We ran GGA-PBEsol on HfZr2PbO8 (I-42m) and found that its me* is 0.71 mₑ.

We ran r2SCAN meta-GGA on La2LuScO6 (P-6m2) and found that its me* is 0.55 mₑ.

We ran r2SCAN meta-GGA on SrCaTi2SnO8 (Cm) (remark: doubtful) and found that its me* is 2.34 mₑ.

When LiInO2 (I-42d) is calculated with r2SCAN meta-GGA, the me* is 0.34 mₑ.